{"formula": "FeB-type TiSi", "sg": "Pnma", "xc": "rev-vdW-DF2", "remark": "not checked against measurements", "Gibbs formation energy at 200 °C, harmonic phonons [eV atom⁻¹]": -0.736, "Gibbs formation energy at 300 °C, harmonic phonons [eV atom⁻¹]": -0.731, "Gibbs formation energy at 400 °C, harmonic phonons [eV atom⁻¹]": -0.726}
{"formula": "VCl2", "sg": "C2/m", "xc": "optB88-vdW//rev-vdW-DF2", "remark": "not checked against measurements; open d shells are described poorly without a U", "harmonic-phonon reaction free energy for formation from solid V and Cl2 gas (200 °C, 1 bar) [eV atom⁻¹]": -1.165, "harmonic-phonon reaction free energy for formation from solid V and Cl2 gas (300 °C, 1 bar) [eV atom⁻¹]": -1.111, "harmonic-phonon reaction free energy for formation from solid V and Cl2 gas (400 °C, 1 bar) [eV atom⁻¹]": -1.057}
{"formula": "IrO2", "sg": "P42/mnm", "xc": "r²SCAN+rVV10//rev-vdW-DF2", "remark": "not checked against measurements", "harmonic-phonon reaction free energy for formation from solid Ir and O2 gas (200 °C, 1 bar) [eV atom⁻¹]": -0.659, "harmonic-phonon reaction free energy for formation from solid Ir and O2 gas (300 °C, 1 bar) [eV atom⁻¹]": -0.593, "harmonic-phonon reaction free energy for formation from solid Ir and O2 gas (400 °C, 1 bar) [eV atom⁻¹]": -0.528}
{"formula": "gamma-Cu9Al4", "xc": "rev-vdW-DF2", "remark": "not checked against measurements", "Gibbs formation energy at 200 °C, harmonic phonons [eV atom⁻¹]": -0.214, "Gibbs formation energy at 300 °C, harmonic phonons [eV atom⁻¹]": -0.214, "Gibbs formation energy at 400 °C, harmonic phonons [eV atom⁻¹]": -0.215}
{"formula": "Hf3P2", "sg": "Pnma", "xc": "RPBE//rev-vdW-DF2", "remark": "not checked against measurements", "harmonic Gibbs free energy of formation at 200 °C from solid Hf and black phosphorus [eV atom⁻¹]": -1.106, "harmonic Gibbs free energy of formation at 300 °C from solid Hf and black phosphorus [eV atom⁻¹]": -1.101, "harmonic Gibbs free energy of formation at 400 °C from solid Hf and black phosphorus [eV atom⁻¹]": -1.096}
{"formula": "TiP2", "sg": "Pnma", "xc": "optB88-vdW//rev-vdW-DF2", "remark": "not checked against measurements", "harmonic Gibbs free energy of formation at 200 °C from solid Ti and black phosphorus [eV atom⁻¹]": -0.802, "harmonic Gibbs free energy of formation at 300 °C from solid Ti and black phosphorus [eV atom⁻¹]": -0.797, "harmonic Gibbs free energy of formation at 400 °C from solid Ti and black phosphorus [eV atom⁻¹]": -0.792}
{"formula": "MnP-type WP", "sg": "No. 62", "xc": "rev-vdW-DF2", "remark": "not checked against measurements", "harmonic Gibbs free energy of formation at 200 °C from solid W and black phosphorus [eV atom⁻¹]": -0.373, "harmonic Gibbs free energy of formation at 300 °C from solid W and black phosphorus [eV atom⁻¹]": -0.370, "harmonic Gibbs free energy of formation at 400 °C from solid W and black phosphorus [eV atom⁻¹]": -0.368}
{"formula": "TiBr3", "sg": "No. 148", "xc": "r²SCAN+rVV10//rev-vdW-DF2", "remark": "not checked against measurements; has imaginary modes; open d shells are described poorly without a U", "harmonic-phonon reaction free energy for formation from solid Ti and Br2 gas (200 °C, 1 bar) [eV atom⁻¹]": -1.379, "harmonic-phonon reaction free energy for formation from solid Ti and Br2 gas (300 °C, 1 bar) [eV atom⁻¹]": -1.322, "harmonic-phonon reaction free energy for formation from solid Ti and Br2 gas (400 °C, 1 bar) [eV atom⁻¹]": -1.266}
{"formula": "Ni2P", "sg": "No. 189", "xc": "rev-vdW-DF2", "remark": "not checked against measurements", "harmonic Gibbs free energy of formation at 200 °C from solid Ni and black phosphorus [eV atom⁻¹]": -0.493, "harmonic Gibbs free energy of formation at 300 °C from solid Ni and black phosphorus [eV atom⁻¹]": -0.496, "harmonic Gibbs free energy of formation at 400 °C from solid Ni and black phosphorus [eV atom⁻¹]": -0.499}
{"formula": "Hf3Al2", "sg": "No. 136", "xc": "optB88-vdW//rev-vdW-DF2", "remark": "not checked against measurements", "Gibbs formation energy at 200 °C, harmonic phonons [eV atom⁻¹]": -0.311, "Gibbs formation energy at 300 °C, harmonic phonons [eV atom⁻¹]": -0.309, "Gibbs formation energy at 400 °C, harmonic phonons [eV atom⁻¹]": -0.307}
{"formula": "CoF3", "sg": "No. 167", "xc": "rev-vdW-DF2", "remark": "not checked against measurements; open d shells are described poorly without a U", "harmonic-phonon reaction free energy for formation from solid Co and F2 gas (200 °C, 1 bar) [eV atom⁻¹]": -1.505, "harmonic-phonon reaction free energy for formation from solid Co and F2 gas (300 °C, 1 bar) [eV atom⁻¹]": -1.439, "harmonic-phonon reaction free energy for formation from solid Co and F2 gas (400 °C, 1 bar) [eV atom⁻¹]": -1.374}
{"formula": "hP12-WB2", "sg": "No. 194", "xc": "optB88-vdW//rev-vdW-DF2", "remark": "not checked against measurements", "Gibbs formation energy at 200 °C, harmonic phonons [eV atom⁻¹]": -0.306, "Gibbs formation energy at 300 °C, harmonic phonons [eV atom⁻¹]": -0.307, "Gibbs formation energy at 400 °C, harmonic phonons [eV atom⁻¹]": -0.308}